Simulation summary

## MoCoZn (F-43m)
r²SCAN results
largest site-resolved magnetic moment: 0.81 μ_B
J_s: 0.00 T
absolute spin polarisation at the Fermi level: 0.00 %
ferromagnetic stabilization energy relative to the lowest competing magnetic order: -24.6 meV per magnetic atom